Task: estimate the r2SCAN on r2SCAN+rVV10 geometries result for a surface W atom (bonded to 10 W, and to F and B of the adsorbate; 0.1 Å above the adsorbate-free surface's top heavy atom; one of 3 alike) beside intact adsorbed BF3 on clean (110) surface of tungsten (adsorption density 0.88 nm⁻²).
Answer: Bader charge on W in the ground state 0.21 e, Q_Bader of W (final state, incl. core-hole charge) -0.37 e and range (max − min) of W 4f7/2 shifts over like atoms in the initial-state approximation 0.18 eV